Simulation summary

Crystal  Space group  Case  expt.  Functional  Remark  Surface formation energy [J/m2]
rutile VO2  P42/mnm, no. 136  (100)-oriented surface, 9.2 Å film  -  SevenNet-0 (machine-learned potential)  -  0.64
Ti3Pd5  P4/mmm  (110) surface, 4.7 Å film  -  DFT (r2SCAN)  doubtful: it includes the strain energy of another functional's geometry  1.65
PtNiSi2  Pmn21, no. 31  (100)-oriented surface, 5.2 Å film  -  PET-OMat-S (machine-learned potential)  -  1.46
Pt2GeSi  Pmn21, no. 31  (100)-oriented surface, 7.3 Å film  -  rSCAN  doubtful: it includes the strain energy of another functional's geometry  1.37
Rb4PtPdC4  P-3m1  (11-20) surface, 8.0 Å film  -  DFT (PBEsol)  -  0.37
Ga2AlAs3  Imm2, no. 44  (010)-oriented surface, 12.1 Å film  -  PBE+rVV10L  doubtful: it includes the strain energy of another functional's geometry  0.70
GeSiO4  P-421m, no. 113  (100)-oriented surface, 8.6 Å film  -  PBE+D3  doubtful: it includes the strain energy of another functional's geometry  1.15
WP  I41md, no. 109  (110)-oriented surface, 4.5 Å film  -  DFT (PBE)  -  1.83
WTaO4  P-421m, no. 113  (100)-oriented surface, 9.9 Å film  -  DFT (PBE)  -  1.08
NiH  Fm-3m  (001) surface, 7.4 Å film  -  PW91  doubtful: it includes the strain energy of another functional's geometry  1.21
zinc-blende ZnSe  F-43m  (110) surface, 13.9 Å film  surface energy 0.6 J/m² ((110) face, fracture energy, fracture experiments)  rev-vdW-DF2  doubtful: it includes the strain energy of another functional's geometry  0.49
CaMg2Bi2  P-3m1  (0001) surface, 22.8 Å film  -  DFT (PBE)  -  0.47
NiZnGaBi  P3m1  (11-20) surface, 6.1 Å film  -  DFT (LDA)  -  0.90
In3PAsSb  P3m1, no. 156  (11-20)-oriented surface, 4.4 Å film  -  DFT (PBEsol)  -  0.41
WMo3  C2/m, no. 12  (100)-oriented surface, 13.3 Å film  -  rev-vdW-DF2  doubtful: it includes the strain energy of another functional's geometry  3.31
Mo2Ga5  P4/mbm, no. 127  (100)-oriented surface, 9.1 Å film  -  DFT (PBEsol)  doubtful: it includes the strain energy of another functional's geometry  1.64
GaAlO3  R3c, no. 161  (11-20)-oriented surface, 4.9 Å film  -  DFT (PBE)  doubtful: it includes the strain energy of another functional's geometry  1.50
α-Ti  -  (0001)-oriented surface, 9.2 Å film  Ti (P63/mmc): mean surface energy 1.7 J/m²  PW91  doubtful: it includes the strain energy of another functional's geometry  2.09
ε-FeSi-type NiSi  -  (001)-oriented surface, 4.5 Å film  -  DFT (PBEsol)  -  1.20
CaCdS2O8  Amm2, no. 38  (010)-oriented surface, 10.4 Å film  -  DFT (PBEsol)  -  0.24
Y2O3  R-3c, no. 167  (0001)-oriented surface, 10.1 Å film  Y2O3 (cubic, Ia-3): mean surface energy 1.66 J/m² (surface enthalpy)  DFT (PBE)  -  1.36
FeSi-type RuSi  -  (001)-oriented surface, 16.6 Å film  -  DFT (PBEsol)  doubtful: it includes the strain energy of another functional's geometry  2.42
HfWN2  P-6m2  (11-20) surface, 5.8 Å film  -  DFT (PBEsol)  doubtful: it includes the strain energy of another functional's geometry  2.84
ZnInAlO4  R3m, no. 160  (11-20)-oriented surface, 4.9 Å film  -  DFT (PBE)  -  1.12
MgSnBi2  R3m, no. 160  (11-20)-oriented surface, 4.8 Å film  -  DFT (PBE)  -  0.27
LiAg2Cd  Fm-3m, no. 225  (110)-oriented surface, 6.9 Å film  -  DFT (PBEsol)  -  0.88
Rh2CdPb3  Fmm2, no. 42  (110)-oriented surface, 7.5 Å film  -  MACE-MPA-0 (machine-learned potential)  -  0.66
CoNi2Si6  Immm  (001) surface, 11.4 Å film  -  DFT (PBE)  -  1.29
Ru2CuAl6  C2/m  (100) surface, 4.2 Å film  -  DFT (r2SCAN)  -  1.64
B2 MgAg  -  (110)-oriented surface, 13.9 Å film  -  DFT (r2SCAN)  doubtful: it includes the strain energy of another functional's geometry  0.96
InAuCuSb  P3m1, no. 156  (11-20)-oriented surface, 8.6 Å film  -  DFT (PBEsol)  doubtful: it includes the strain energy of another functional's geometry  1.00
CrB-type WB  -  (001)-oriented surface, 6.2 Å film  -  PET-MAD-S 1.6 (machine-learned potential)  -  3.53